Calculated properties

r²SCAN predicts that La6WO12 in R-3 has an electrons per atom (filled shells, O 2p) of 4.8 and a band centre from the valence band top (filled shells, O 2p) of -1.46 eV.
r²SCAN predicts that Sr2MgAg4Zn3 in P-4m2, no. 115 has a colour CIELAB (L*) of 92, a colour CIELAB (a*) of 0.00, a colour CIELAB (b*) of 2 and a colour CIELAB (C*) of 2.
r²SCAN gives BaMg9Au3 in C2/m an interband ε2 (0.5 eV) of 131, an interband ε2 (0.75 eV) of 73, an interband ε2 (1 eV) of 46, an interband ε2 (1.25 eV) of 32, an interband ε2 (1.5 eV) of 24 and an interband ε2 (2 eV) of 15.
r²SCAN+rVV10 predicts that Cs2Na3I5 in C2/m, no. 12 has a nearest neighbours (Na–I) of 3.07 Å and a nearest neighbours (Cs–I) of 3.77 Å.